Simulation summary

ordered RbSbSe₁.₅S₀.₅ (space group No. 1), Se vacancy (V_Se), at (0.93, 0.46, 0.93), Wyckoff 1a / r2SCAN+rVV10 with HSE06 band edges (remark: further charges may be stable) / charge-state transition level (+/2+) referenced to the VBM: 0.58 eV / charge-state transition level (+/2+) under the CBM: 1.56 eV / charge-state transition level (0/+) referenced to the VBM: 0.77 eV / donor ionization energy (0/+): 1.37 eV